vdW-DF-cx gives hexagonal MoTe₂ a min. optical phonon freq. at Γ (imag. as negative) of 30.42 cm⁻¹.
MACE-MPA-0 (machine-learned potential) predicts that IrTaBa₂O₆ (space group P4/mmm) has a min. optical phonon freq. at Γ (imag. as negative) of 65.02 cm⁻¹.
PET-MAD-S 1.6 (machine-learned potential) predicts that InYB₂N₄ (space group Pmmm) has a min. optical phonon freq. at Γ (imag. as negative) of -723.4 cm⁻¹.
DFT-PBE gives WHfCN (space group P4/mmm) a min. optical phonon freq. at Γ (imag. as negative) of 83.52 cm⁻¹.
PET-OMat-S (machine-learned potential) predicts that Pd₃CoGeSi₃ (space group Pm) has a min. optical phonon freq. at Γ (imag. as negative) of 92.08 cm⁻¹.
SevenNet-0+D3(BJ) (machine-learned potential) gives ScGaAl2O6 (space group Cm) a min. optical phonon freq. at Γ (imag. as negative) of 20.96 cm⁻¹.
DFT-PBE predicts that wurtzite CdSe (space group P63mc) has a min. optical phonon freq. at Γ (imag. as negative) of 35.37 cm⁻¹.
MACE-MPA-0 (machine-learned potential) predicts that CaY₂Se₄ (space group Fd3̄m) has a min. optical phonon freq. at Γ (imag. as negative) of 47.56 cm⁻¹.